Calculated properties

Cs2CrCl4 in #139, (001) plane strained biaxially by -1% / DFT-PBEsol / total DOS at the Fermi energy: 0.128 states/eV per atom / spin polarization near the Fermi level: 100 % / highest spin moment of any atom: 3.621 μ_B / total energy per atom referenced to zero strain: 1.227 meV atom⁻¹ / ⟨σ∥⟩ (tension positive): -0.544 GPa
CuCo2Ni3 in #12 / DFT-PBE / total DOS at the Fermi energy: 0.805 states/eV per atom / spin polarization near the Fermi level: -61.94 % / highest spin moment of any atom: 1.666 μ_B
Cu in Fm-3m, +2% uniaxial strain along [111] / PW91 / total DOS at the Fermi energy: 0.296 states/eV per atom / average Fermi velocity: 11.23 10⁵ m/s / total energy per atom referenced to zero strain: 2.463 meV atom⁻¹ / σ (uniaxial, tension positive): 4.190 GPa
Ni4GeSi3 in Pm, at 16 GPa / DFT-PBE (remark: doubtful) / total DOS at the Fermi energy: 0.227 states/eV per atom
α-Al / RPBE / total DOS at the Fermi energy: 0.407 states/eV per atom / average Fermi velocity: 14.41 10⁵ m/s
PtPdZn2 in #47, (001) plane strained biaxially by +2% / DFT-PBEsol / total DOS at the Fermi energy: 0.205 states/eV per atom / average Fermi velocity: 10.88 10⁵ m/s / total energy per atom referenced to zero strain: 9.944 meV atom⁻¹ / ⟨σ∥⟩ (tension positive): 5.819 GPa
HfPtTe4 in #10 / r2SCAN+rVV10 / total DOS at the Fermi energy: 0.276 states/eV per atom
HgPb2Sn in Cm, at 1.5 GPa / LDA (VWN) / total DOS at the Fermi energy: 0.487 states/eV per atom / average Fermi velocity: 10.52 10⁵ m/s
TaWCN in #156 / optB88-vdW / total DOS at the Fermi energy: 0.192 states/eV per atom
ordered Sn0.5Ge0.5 in #216, pressure: 4.5 GPa / DFT-PBE / total DOS at the Fermi energy: 0.015 states/eV per atom
InGaAsSb in R3m, +1% biaxial strain in the (10-10) plane / optB88-vdW / total DOS at the Fermi energy: 0.118 states/eV per atom / total energy per atom referenced to zero strain: 1.443 meV atom⁻¹ / ⟨σ∥⟩ (tension positive): 0.759 GPa
Pb2HfRuO6 in #99 / RPBE / total DOS at the Fermi energy: 0.310 states/eV per atom / highest spin moment of any atom: 1.170 μ_B
B1 ScSb / PW91 / total DOS at the Fermi energy: 0.172 states/eV per atom / average Fermi velocity: 6.757 10⁵ m/s
Ni2AgSn in #225, (111) plane strained biaxially by +0.8% / DFT-r2SCAN / total DOS at the Fermi energy: 0.536 states/eV per atom / average Fermi velocity: 6.579 10⁵ m/s / total energy per atom referenced to zero strain: 1.558 meV atom⁻¹ / ⟨σ∥⟩ (tension positive): 2.123 GPa
Ta2NbC3 in #164, pressure: 3 GPa / DFT (LDA) / total DOS at the Fermi energy: 0.287 states/eV per atom
ordered In0.5Al0.5Sn2P in #187 / DFT-r2SCAN (remark: doubtful) / total DOS at the Fermi energy: 0.461 states/eV per atom
Ba2ZrMnO6 in #123 / BLYP (remark: not the ground state) / total DOS at the Fermi energy: 0.135 states/eV per atom / spin polarization near the Fermi level: 99.96 % / highest spin moment of any atom: 2.678 μ_B
TiMo in #65, pressure: 8 GPa / revTPSS / total DOS at the Fermi energy: 1.111 states/eV per atom / average Fermi velocity: 4.654 10⁵ m/s
WC-type MoN in #187 / optB88-vdW / total DOS at the Fermi energy: 0.557 states/eV per atom / average Fermi velocity: 6.208 10⁵ m/s
Co3Se4 in #12 / WC / total DOS at the Fermi energy: 0.824 states/eV per atom / highest spin moment of any atom: 0.059 μ_B
θ-TaN in #187 / optB88-vdW / total DOS at the Fermi energy: 0.032 states/eV per atom
LaPtInSi2 in Pmm2 / DFT (LDA) / total DOS at the Fermi energy: 0.382 states/eV per atom
Bi2TaS3 in P-3m1, at 1 GPa / DFT-PBEsol (remark: doubtful) / total DOS at the Fermi energy: 0.620 states/eV per atom
WNbS2Te2 in #156, uniaxially strained by -3% along [11-20] / rev-vdW-DF2 / total DOS at the Fermi energy: 0.896 states/eV per atom / total energy per atom referenced to zero strain: 8.872 meV atom⁻¹ / σ (uniaxial, tension positive): -3.996 GPa
NbMoS2Se2 in #187, pressure: 6 GPa / DFT (LDA) / total DOS at the Fermi energy: 0.543 states/eV per atom
Ba2CuTe3 in #174 / DFT-PBE / total DOS at the Fermi energy: 1.515 states/eV per atom
HfMoN2 in #164 / DFT-r2SCAN / total DOS at the Fermi energy: 0.241 states/eV per atom / average Fermi velocity: 4.120 10⁵ m/s
MnCoF4 in #65 / DFT-PBEsol / total DOS at the Fermi energy: 0.342 states/eV per atom / spin polarization near the Fermi level: 100 % / highest spin moment of any atom: 4.479 μ_B
Si2CGe in #160, uniaxially strained by +1.5% along [0001] / r2SCAN+rVV10 / total DOS at the Fermi energy: 0.181 states/eV per atom / average Fermi velocity: 7.285 10⁵ m/s / total energy per atom referenced to zero strain: 2.320 meV atom⁻¹ / σ (uniaxial, tension positive): 3.098 GPa
HgAu2N in #123 / DFT-PBEsol / total DOS at the Fermi energy: 0.214 states/eV per atom / average Fermi velocity: 5.897 10⁵ m/s
Mn2FeCo in #123, uniaxially strained by +2% along [001] / SCAN / total DOS at the Fermi energy: 0.474 states/eV per atom / average Fermi velocity: 3.606 10⁵ m/s / spin polarization near the Fermi level: 71.23 % / highest spin moment of any atom: 2.990 μ_B
ReTe2 in #160 / DFT (LDA) / total DOS at the Fermi energy: 0.787 states/eV per atom / average Fermi velocity: 2.554 10⁵ m/s